Compound; System; Theory; Remark; Bader charge on the reacting Cu atom in the transition state [e]; Bader charge on the reacting Mo atom in the transition state [e]; Bader charge on the reacting Cl atom in the transition state [e]
clean (111) facet of Cu; "reaction MoO2Cl2 → MoO2Cl* + Cl* at a full inhibitor layer of pyridine (bound by pyridine → C5H4N* + ½ H2; 4.7 per nm²), lateral cell area: 1.48 nm²"; r2SCAN+rVV10; the inhibitors move aside, over an unknown barrier; 0.13; 2.23; -0.59